Task: estimate the ωB97M-V/SMD//B3LYP-D4 with no outer waters result for the aqueous [Hf(C4H5NO4)(OH)2(H2O)3] complex (dodecahedral, singlet, ligand bound by 1 amine N and 2 carboxyl O; ligand, in any protonation state: iminodiacetate).
Answer: Hf charge in Knizia's intrinsic atomic orbital scheme 1.68 e, intrinsic atomic orbital charge on the iminodiacetate ligand -1.18 e, ⟨q_IAO⟩ of the H₂O ligands 0.17 e, mean IAO fragment charge per hydroxido ligand -0.51 e and max q_IAO(H) 0.432 e

Q: What does ωB97M-V/SMD//B3LYP-D4 with no outer waters give for the aqueous [Hf(H2PO4)2(H2O)6]²⁺ ion (dodecahedral, singlet, ligand bound by 2 phosphoryl O, protonated at phosphoryl O ×4; ligand, in any protonation state: phosphate)?
A: The Hf charge in Knizia's intrinsic atomic orbital scheme is 1.80 e, the avg. IAO charge on a bound H2PO4 ligand is -0.53 e, the ⟨q_IAO⟩ of the H₂O ligands is 0.21 e and the max q_IAO(H) is 0.449 e.